* IrRu3 (space group #25): DFT (LDA) (remark: doubtful: it includes the strain energy of another functional's geometry) ΔH_f 0.0 eV/atom